Calculated properties

Within PBEsol, ordered MgSe0.5Te0.5 (space group P3m1, trigonal) (at a pressure of 6 GPa) is found to have a lowest zone-center optical phonon frequency (negative if imaginary) of 31.80 cm⁻¹.
ZrS2 (space group P6_3mc, hexagonal) was studied in r²SCAN+D3(BJ), where its lowest zone-center optical phonon frequency (negative if imaginary) equals 23.86 cm⁻¹.
Within HSE06+D3(BJ), GeSe2 (space group R-3m, rhombohedral) (remark: doubtful: it relaxed to a cell whose proportions differ from the given one's by over 8%) is found to have a lowest zone-center optical phonon frequency (negative if imaginary) of 95.85 cm⁻¹.
LaAu2GeSi (space group I4mm) was studied in SevenNet-l3i5 (machine-learned potential), where its lowest zone-center optical phonon frequency (negative if imaginary) equals 28.35 cm⁻¹.
Within r2SCAN, InGa3Sb2As2 (space group R3m, rhombohedral) is found to have a lowest zone-center optical phonon frequency (negative if imaginary) of 37.41 cm⁻¹.
Within LDA, MgTlAsCl6 (space group P312) (on the lattice of MgTlSbCl6) (remark: doubtful: it relaxed to a cell whose proportions differ from the given one's by over 8%) is found to have a lowest zone-center optical phonon frequency (negative if imaginary) of 29.87 cm⁻¹.
A15 V3Au (space group Pm-3n, cubic) was studied in HSE06, where its lowest zone-center optical phonon frequency (negative if imaginary) equals 101.4 cm⁻¹.
Within r2SCAN, FeSi2 (space group P4_2/mnm, tetragonal) is found to have a lowest zone-center optical phonon frequency (negative if imaginary) of 148.1 cm⁻¹.
Within r2SCAN, CuGaW2O6 (space group R3) (+1.6% biaxial strain in the (0001) plane) is found to have a lowest zone-center optical phonon frequency (negative if imaginary) of -266.5 cm⁻¹.
Within PET-OMAD-S (machine-learned potential), SrCa2Ga4 (space group Immm) (+3.6% biaxial strain in the (001) plane, other dimensions held) is found to have a lowest zone-center optical phonon frequency (negative if imaginary) of 64.21 cm⁻¹.
GeC (space group P-6m2, hexagonal) (ε_biax = -3% in the (0001) plane, all other strains zero) was studied in r2SCAN, where its lowest zone-center optical phonon frequency (negative if imaginary) equals 101.7 cm⁻¹.
Within r2SCAN, Pd3TeS3Se2 (space group Cm) is found to have a lowest zone-center optical phonon frequency (negative if imaginary) of 77.35 cm⁻¹.
MgYRh4 (space group F-43m, cubic) was studied in PBEsol, where its lowest zone-center optical phonon frequency (negative if imaginary) equals 59.88 cm⁻¹, its total EPC strength λ equals 0.516 and its electronic mean free path ℓ at room temperature equals 3.942 nm.
Within r2SCAN, In2AlGaPAs3 (space group Cm, monoclinic) is found to have a lowest zone-center optical phonon frequency (negative if imaginary) of 71.98 cm⁻¹.
LaMnAs (space group P4/nmm) was studied in rVV10, where its lowest zone-center optical phonon frequency (negative if imaginary) equals 85.20 cm⁻¹.
Zr3RhAl3Ge2 (space group P-62m, hexagonal) was studied in PET-OMat-S (machine-learned potential), where its lowest zone-center optical phonon frequency (negative if imaginary) equals 105.4 cm⁻¹.
K2NaLuF6 (space group I4/m, tetragonal) was studied in r2SCAN, where its lowest zone-center optical phonon frequency (negative if imaginary) equals -32.07 cm⁻¹, its mean electronic dielectric constant ε∞ equals 1.999, its orientationally averaged refractive index in the long-wavelength limit equals 1.414 and its birefringence Δn (ne − no) equals 0.006.
Within r2SCAN, ordered ScSe0.5Te0.5 (space group R-3m, rhombohedral) is found to have a lowest zone-center optical phonon frequency (negative if imaginary) of 118.5 cm⁻¹.
cubic BaZrO3 (uniaxially strained by +2% along [001]) was studied in PBEsol, where its lowest zone-center optical phonon frequency (negative if imaginary) equals 46.44 cm⁻¹, its mean electronic dielectric constant ε∞ equals 4.935, its orientationally averaged refractive index in the long-wavelength limit equals 2.221 and its birefringence Δn (ne − no) equals -0.010. Measurements on unstrained BaZrO3 (Pm-3m) find an electronic permittivity of 4.
Within PBEsol, In2AlN2Sb (space group P3m1, trigonal) is found to have a lowest zone-center optical phonon frequency (negative if imaginary) of 12.81 cm⁻¹.
Within r²SCAN+D3(BJ), CO2 (space group P4_2/mnm, tetragonal) (at a pressure of 2 GPa) is found to have a lowest zone-center optical phonon frequency (negative if imaginary) of 129.1 cm⁻¹.
Within PBEsol, ordered Sn0.5Si0.125Ge0.375 (space group Pmm2, orthorhombic) is found to have a lowest zone-center optical phonon frequency (negative if imaginary) of 29.83 cm⁻¹.
Within r2SCAN, GaO (space group Immm, orthorhombic) is found to have a lowest zone-center optical phonon frequency (negative if imaginary) of 155.9 cm⁻¹, a lattice thermal conductivity (κxx + κyy + κzz)/3 at room temperature of 16.88 W m⁻¹ K⁻¹ and a Tr(κL)/3 at room temperature with zero isotopic mass variance of 16.99 W m⁻¹ K⁻¹.
Within PET-OMat-S (machine-learned potential), WCdInF6 (space group P312, trigonal) (remark: doubtful: it relaxed to a cell whose proportions differ from the given one's by over 8%) is found to have a lowest zone-center optical phonon frequency (negative if imaginary) of 15.56 cm⁻¹.